When SbP3S6 (Pmc21) is calculated with HSE06+D3(BJ) (remark: doubtful: it includes the strain energy of another functional's geometry), the mixing enthalpy with respect to Pnma Sb2S3 and Pnma P2S3 is 28.09 meV per atom.